Task: estimate the DFT-HSE06 result for NbPdSi (No. 62) (+1% [100] uniaxial strain).
Answer: cell volume per atom 15.0 Å³/atom

Q: What does DFT-PBEsol give for Nb2TiN3 (No. 71) ((100) in-plane biaxial strain of -1.5%)?
A: The cell volume per atom is 9.9 Å³/atom.